Calculated properties

Compound, Symmetry, Theory, Result
Zn₅AuNi₂Mg₂, P4/mbm, r2SCAN meta-GGA, imaginary part of the interband dielectric function at 3 eV 14; imaginary part of the interband dielectric function at 5 eV 3.9
RhMgLa, Pnma, r2SCAN meta-GGA, imaginary part of the interband dielectric function at 0.5 eV 76; imaginary part of the interband dielectric function at 0.75 eV 53; imaginary part of the interband dielectric function at 1 eV 42; imaginary part of the interband dielectric function at 1.25 eV 29; imaginary part of the interband dielectric function at 1.5 eV 23; imaginary part of the interband dielectric function at 2 eV 20
Al₉Pd₃Y, R32, r2SCAN meta-GGA, imaginary part of the interband dielectric function at 3 eV 21; imaginary part of the interband dielectric function at 5 eV 6.2
Al₂Cu₂Ca, I4/mmm, r2SCAN meta-GGA, imaginary part of the interband dielectric function at 0.5 eV 52; imaginary part of the interband dielectric function at 0.75 eV 29; imaginary part of the interband dielectric function at 1 eV 26; imaginary part of the interband dielectric function at 1.25 eV 29; imaginary part of the interband dielectric function at 1.5 eV 15; imaginary part of the interband dielectric function at 2 eV 15
Ga₂Mg₂La, P4/mmm, r2SCAN meta-GGA, imaginary part of the interband dielectric function at 3 eV 10; imaginary part of the interband dielectric function at 5 eV 7.2
Cu₂Ni₅La₄, P2/m, r2SCAN meta-GGA, imaginary part of the interband dielectric function at 3 eV 16; imaginary part of the interband dielectric function at 5 eV 7.3
CoTaTi, Fmmm, r2SCAN meta-GGA, imaginary part of the interband dielectric function at 3 eV 18; imaginary part of the interband dielectric function at 5 eV 10
D019 Cd₃Mg, -, r2SCAN meta-GGA, imaginary part of the interband dielectric function at 3 eV 4.6; imaginary part of the interband dielectric function at 5 eV 0.70
Al₆Ag, P-1, r2SCAN meta-GGA, imaginary part of the interband dielectric function at 3 eV 10; imaginary part of the interband dielectric function at 5 eV 1.9
Nb₃Mg₅N₈, R-3m, r2SCAN meta-GGA, imaginary part of the interband dielectric function at 0.5 eV 3.4; imaginary part of the interband dielectric function at 0.75 eV 1.4; imaginary part of the interband dielectric function at 1 eV 0.41; imaginary part of the interband dielectric function at 1.25 eV 0.91; imaginary part of the interband dielectric function at 1.5 eV 0.78; imaginary part of the interband dielectric function at 2 eV 2.1
Cu₂LaBaGe₂, P-3m1, r2SCAN meta-GGA, imaginary part of the interband dielectric function at 0.5 eV 24; imaginary part of the interband dielectric function at 0.75 eV 31; imaginary part of the interband dielectric function at 1 eV 29; imaginary part of the interband dielectric function at 1.25 eV 25; imaginary part of the interband dielectric function at 1.5 eV 17; imaginary part of the interband dielectric function at 2 eV 7.7
Mo₃VTi, Cmcm, r2SCAN meta-GGA, imaginary part of the interband dielectric function at 0.5 eV 108; imaginary part of the interband dielectric function at 0.75 eV 66; imaginary part of the interband dielectric function at 1 eV 54; imaginary part of the interband dielectric function at 1.25 eV 42; imaginary part of the interband dielectric function at 1.5 eV 35; imaginary part of the interband dielectric function at 2 eV 30
Ni2IrPd, P4/mmm, r2SCAN meta-GGA, imaginary part of the interband dielectric function at 0.5 eV 220; imaginary part of the interband dielectric function at 0.75 eV 143; imaginary part of the interband dielectric function at 1 eV 94; imaginary part of the interband dielectric function at 1.25 eV 63; imaginary part of the interband dielectric function at 1.5 eV 46; imaginary part of the interband dielectric function at 2 eV 27
ZnFrSbTe₃, Cmcm, r2SCAN+rVV10, imaginary part of the interband dielectric function at 0.5 eV 17; imaginary part of the interband dielectric function at 0.75 eV 10; imaginary part of the interband dielectric function at 1 eV 6.6; imaginary part of the interband dielectric function at 1.25 eV 2.0; imaginary part of the interband dielectric function at 1.5 eV 8.0; imaginary part of the interband dielectric function at 2 eV 4.5
Al₇Cu₂Y₂La, R-3m, r2SCAN meta-GGA, imaginary part of the interband dielectric function at 0.5 eV 40; imaginary part of the interband dielectric function at 0.75 eV 23; imaginary part of the interband dielectric function at 1 eV 28; imaginary part of the interband dielectric function at 1.25 eV 31; imaginary part of the interband dielectric function at 1.5 eV 34; imaginary part of the interband dielectric function at 2 eV 29
Sn₂GaMg₃, Cmmm, r2SCAN meta-GGA, imaginary part of the interband dielectric function at 3 eV 12; imaginary part of the interband dielectric function at 5 eV 2.3